First-principles data

Hf4Se5S3 [Pm], Pm-type order, 33% pairs of dissimilar atoms by rVV10 => configurational energy relative to the ordered Pm structure containing 54% unlike pairs -1.762 meV per atom
Mg2Ta2O7 [C2/m], -1.5% uniaxial strain along [100], other dimensions held by mBJ => median energy of optical transitions 10.50 eV
C2N2O6S2 [C2/c], at 1.5 GPa by rVV10 => calculated lowest direct bandgap 3.670 eV
Zr3RuZn2 [I4/mmm], I4/mmm-type order, 56% pairs of dissimilar atoms by MACE-MPA-0 (machine-learned potential) => mean atomic volume 18.1 A^3/atom
LiRuSi2O6 [R3] by hybrid DFT (HSE06) => max. atomic spin moment m_s 0.697 Bohr magnetons
ZrNb2SiC4 [P3m1] by MACE-MPA-0 (machine-learned potential) => bulk modulus B 160 GPa
Nb4Mn [I4/m], at the lattice parameters of V4Mn by hybrid DFT (HSE06) => N(E) within ~0.2 eV of E_F 0.528 states/eV per atom
Mg2PtPd3 [Cmmm], (001) in-plane biaxial strain of +0.75% by mBEEF => N(E) within ~0.2 eV of E_F 0.440 states/eV per atom
MnIn2 [P4/mmm] by DFT (PBEsol) => total magnetic moment per atom 0.70 μB/atom
Hg2Mg3S4Se [R3m], shear strain of +3% between the [11-20] and [0001] directions by SCAN+rVV10 => CBM effective mass 0.14 m_0
YCoGe2 [Cmcm] by hybrid DFT (HSE06) => N(E) within ~0.2 eV of E_F 0.330 states/eV per atom, shear modulus (VRH average) 50.63 GPa, Young's modulus E in the Hill approximation 132.8 GPa, ν (Hill average) 0.311, polycrystalline longitudinal sound velocity 5.132 km/s, transverse sound velocity v_t of the polycrystalline aggregate 2.687 km/s
Na2TaVS4 [P-6] by hybrid DFT (HSE06) => energy difference ΔE with respect to the P-6m2 ordered configuration -6.389 meV per atom
Ca2SrAl2As4 [C2/m] by WC (remark: doubtful: the gap is so narrow that the bands may be crossed or inverted) => calculated lowest direct bandgap 0.185 eV
vacancy-ordered double perovskite cesium tin(IV) chloride [Fm-3m] by PET-OMat-S (machine-learned potential) => bulk modulus B 8 GPa
Zn2BeCd3Se6 [P3m1] by DFT (PBEsol) => heat of formation -0.57 eV/atom
B4NP2As [P3m1], at 2.5 GPa by DFT (r2SCAN) => relative change in volume ΔV/V_0 -1.361 %